DFT results

| formula | system | functional | remark | copper 2p3/2 electron binding energy below the Fermi level after calibration against a single experimental peak [eV] | Cu 2p3/2 CLS relative to the substrate component [eV] | Cu 2p3/2 BE shift from the substrate line (initial-state part only) [eV] | Cu 2p3/2 core-level shift from the substrate line (final-state part only) [eV] |
|---|---|---|---|---|---|---|---|
| bare Cu(111) | surface Cu atom (bonded to 9 Cu, and to C and Al of the adsorbate; 0.3 Å above the adsorbate-free surface's top heavy atom) beside intact adsorbed AlEt3, coverage 1.14 per nm² | r2SCAN ΔSCF on r2SCAN+rVV10 geometries | its lab check passed, but had no case like this | 932.77 | -0.03 | 0.15 | -0.18 |